compound, space group, case, functional, remark, result
"HBr-covered Ge(100), 6.3 molecules/nm² adsorbed on the clean p(2×2) buckled-dimer reconstruction", -, "removal of one surface atom as GeH2Br(g), A = 1.28 nm² per surface cell", rev-vdW-DF2//r2SCAN+rVV10, "not checked against measurements; a rebuilt layer, which a real surface needn't reach; an upper bound", "removal energy at the easiest site found, with any ligands taken from the surface 2.59 eV"
free-standing (100) film of 6 cation layers cut from body-centred tetragonal (P42/mnm) ZnO, -, "5.5 x 5.5 x 3.3 Å reference cell for hkl, uncovered surfaces", r2SCAN+rVV10, not checked against measurements, surface energy per unit area (mean of both faces) 0.92 J/m2; relative energy (bulk P63mc wurtzite taken as zero) 248.2 meV per cation; energy of the crystal that it was cut from relative to the bulk wurtzite (P63mc) phase 76.7 meV per cation; magnitude of the vacuum potential step across the slab 0.01 eV
Y₃WB₇, Cmcm, "DFT-r2SCAN optimised structure, a_0 < c_0 < b_0", r2SCAN + SOC, -, "(ρ₀λ)_a, constant mean free path 53.5 ×10⁻¹⁶ Ω m²; ρ₀λ product along b (constant mean free path approximation) 86.6 ×10⁻¹⁶ Ω m²; ρλ along the c axis at constant λ 86.5 ×10⁻¹⁶ Ω m²; ρλ (constant λ, from direction-averaged σ) 71.8 ×10⁻¹⁶ Ω m²"
aqueous half-reaction [Cu(C2H4NO2)(H2O)4]⁺ + e⁻ ⇌ [Cu(C2H4NO2)(H2O)] + 3 H2O, -, "ligand, in any protonation state: glycinate", LC-ωPBE-D3(BJ)/SMD//B3LYP-D4 with no outer waters and a literature proton hydration energy, the same calculation in ωB97M-V/SMD missed its lab check; the method's mean absolute error on like measurements is 0.44 V, standard half-cell reduction potential versus SHE 0.39 V